First-principles data

With r2SCAN+rVV10, we obtain for a neutral Se vacancy (V_Se) in tetragonal In₂TeSe₄ [I4/m, #87] an energy of a vacancy of the most electronegative element of 1.72 eV and a change of the net moment by a vacancy of 0.00 μB. With r2SCAN, we obtain for a neutral W vacancy (V_W) in cubic MoW [Fd3̄m, #227] an energy of a vacancy of the most electronegative element of 3.39 eV and a change of the net moment by a vacancy of 0.00 μB. Calculations on a neutral B vacancy (V_B) in orthorhombic Nb₅B₆ [Cmmm, #65] with r2SCAN yield an energy of a vacancy of the most electronegative element of 1.53 eV and a change of the net moment by a vacancy of 0.00 μB. With r2SCAN, we obtain for a neutral C vacancy (V_C) in monoclinic NbTa₂C₂ [C2/c, #15] an energy of a vacancy of the most electronegative element of 2.23 eV and a change of the net moment by a vacancy of 0.00 μB. With r2SCAN, we obtain for a neutral N vacancy (V_N) in rhombohedral Zr₃Y₅N₈ [R3̄m, #166] an energy of a vacancy of the most electronegative element of 4.22 eV and a change of the net moment by a vacancy of 0.00 μB. With r2SCAN+rVV10, we obtain for a neutral F vacancy (V_F) in layered perovskite MgRb₂F₄ an energy of a vacancy of the most electronegative element of 6.95 eV and a change of the net moment by a vacancy of 1 μB. With r2SCAN, we obtain for a neutral N vacancy (V_N) in WC-type niobium(III) nitride an energy of a vacancy of the most electronegative element of 4.69 eV and a change of the net moment by a vacancy of 0.00 μB. With r2SCAN, we obtain for a neutral H vacancy (V_H) in fluorite-type gadolinium dihydride an energy of a vacancy of the most electronegative element of 1.29 eV and a change of the net moment by a vacancy of 0.92 μB. Calculations on a neutral B vacancy in CoB [Pnma] with r2SCAN yield an energy of a vacancy of the most electronegative element of 1.65 eV and a change of the net moment by a vacancy of 0.06 μB.